* O-terminated TiN(111) with 1 ML O on the sites of the next N layer and H on 1/3 of the O atoms, reaction Mo(C6H6)2 → Mo(C6H6)* + C6H6, 0.93 nm² supercell, gas pressure 10 Pa: transition-state theory on r²SCAN+rVV10 (remark: this method missed its lab check on sticking probabilities; a lower path may exist; a structure isn't fully relaxed) Arrhenius activation energy of the reaction from the adsorbed state (250 °C) 1.75 eV, log10 of the prefactor of the reaction from the adsorbed state in s⁻¹ (250 °C) 13.5, log10 of the rate constant of the reaction from the adsorbed state in s⁻¹ (250 °C) -3.3, log10 of the reverse rate constant in s⁻¹ (250 °C) 2.3, log10 of the reaction probability per collision (250 °C) -11.4
* amorphous HfO₂ with 6.7 OH/nm², reaction O-H* + HfCl4 → O-HfCl3* + HCl at a full inhibitor layer of FC6H4NH2 (bound by FC6H4NH2 + OH* → C6H5NF* + H2O; 3.3 per nm²), less one molecule per cell,, 1.19 nm² supercell, gas pressure 10 Pa: transition-state theory on r²SCAN+rVV10 (remark: not checked against measurements; one patch of a glass that a learned potential made; with estimated vibrations) Arrhenius activation energy of the reaction from the adsorbed state (250 °C) 1.72 eV, log10 of the prefactor of the reaction from the adsorbed state in s⁻¹ (250 °C) 13.1, log10 of the rate constant of the reaction from the adsorbed state in s⁻¹ (250 °C) -3.5, log10 of the reverse rate constant in s⁻¹ (250 °C) 8.2, log10 of the reaction probability per collision (250 °C) 0.0
* clean W(110), reaction WOCl4 → WOCl3* + Cl* at a full inhibitor layer of butanethiol (bound by BuSH → C4H9S* + ½ H2; 6.1 per nm²), 1.48 nm² supercell, gas pressure 10 Pa: transition-state theory on rev-vdW-DF2//r²SCAN+rVV10 (remark: not checked against measurements; from a constrained structure, not a true saddle; the adsorbed precursor is ionized, so this holds only at about one per cell; the inhibitors move aside, over an unknown barrier; the top may be a constrained point on the way into the layer; the top of the way in, as none of the reaction's own was located; with estimated vibrations) Arrhenius activation energy of the reaction from the adsorbed state (400 °C) 3.90 eV, log10 of the rate constant of the reaction from the adsorbed state in s⁻¹ (400 °C) -17.0
* amorphous SiO2 with 4.1 OH per nm², reaction [C7H5O2]* + MoCl5 → Cl* + [C7H5O2]MoCl4 at a full inhibitor layer of benzoic acid (bound by PhCOOH + OH* → C7H5O2* + H2O; 3.4 per nm²), 1.45 nm² cell, gas at 10 Pa: transition-state theory on rev-vdW-DF2//r²SCAN+rVV10 (remark: not checked against measurements; one patch of a glass that a learned potential made; the slab has a lower form; with estimated vibrations) Arrhenius activation energy of the reaction from the adsorbed state (400 °C) 2.17 eV, log10 of the rate constant of the reaction from the adsorbed state in s⁻¹ (400 °C) -4.0, log10 of the reverse rate constant in s⁻¹ (400 °C) -6.2, Arrhenius activation energy of desorption of the gaseous product (400 °C) 0.79 eV, log10 of the rate constant of desorption of the gaseous product in s⁻¹ (400 °C) 12.7, log10 of the reaction probability per collision (400 °C) -16.8
* clean Ru(101̄0), reaction MoF6 → MoF5* + F*, 0.92 nm² supercell, gas pressure 10 Pa: transition-state theory on r²SCAN+rVV10 (remark: this method missed its lab check on sticking probabilities; r2SCAN+rVV10's magnetism here may be an artefact) Arrhenius activation energy of the reaction from the adsorbed state (250 °C) 0.21 eV, log10 of the prefactor of the reaction from the adsorbed state in s⁻¹ (250 °C) 13.3, log10 of the rate constant of the reaction from the adsorbed state in s⁻¹ (250 °C) 11.2, log10 of the reverse rate constant in s⁻¹ (250 °C) 4.8, log10 of the reaction probability per collision (250 °C) 0.0